DFT results

a free-standing (-111) film of 6 cation layers cut from monoclinic (P21/c) HfO2, 2×1 cell, bare, doped with 1 Si for Hf per 87 Å² cell, dopants in the second cation layer by LDA on r2SCAN+rVV10 geometries (remark: not checked against measurements) => silicon doping energy ΔE for film + SiO2 (α-cristobalite) → doped film + HfO₂ (monoclinic) 1.796 eV per Si, vacuum-level step change ΔΔE_vac (doped minus undoped, dopant side minus opposite side) -0.05 eV